DFT results

formula, case, functional, remark, result
Cl at a Σ = 13 (431)[-111] symmetric tilt GB in face-centred cubic Cu, "preferred segregation site, areal solute density 1/0.98 nm⁻²", r²SCAN, -, closest Cl-Cu separation at the solute atom 2.30 Å; net atomic charge of the Cl solute (Bader) -0.61 e; V_Voronoi of the Cl solute 13.5 Å^3
"Cl at the Cu/rock-salt TaN coincidence interface (Cu(111) ∥ TaN(111), Ta-terminated)", "energetically preferred site, 0.72 nm² of interface per solute atom, 13:9 surface cells matched at 13.9°, mismatch strain of -2.3% and -2.3% taken up by TaN", r²SCAN, "an idealized interface, with no sites tried inside the TaN; the partner has distorted", closest Cl-Cu separation at the solute atom 2.33 Å; closest Cl-Ta separation at the solute atom 2.47 Å; net atomic charge of the Cl solute (Bader) -0.73 e; m_Hirshfeld of the Cl solute 0.00 μ_B; V_Voronoi of the Cl solute 11.6 Å^3